{"formula": "stannite-type CuMn2InSe4", "sg": "I-42m", "case": "-2.25% biaxial strain in the (001) plane", "xc": "B3LYP", "calculated electronic band gap [eV]": 2.10}
{"formula": "Ru2SrO6", "sg": "#162", "case": "+2.25% shear deformation between [1-100] and [0001]", "xc": "optB88-vdW", "strain energy per atom [meV per atom]": 0.800, "shear stress [GPa]": 0.879}
{"formula": "Ta3C2", "sg": "P-3m1", "xc": "DFT (PBEsol)", "volume per atom [A^3/atom]": 12.6}
{"formula": "Ga2Cu4Y", "sg": "#139", "xc": "PET-OMat-S (machine-learned potential)", "lowest Γ-point phonon frequency excluding acoustic modes (imaginary reported as negative) [cm-1]": 75.94}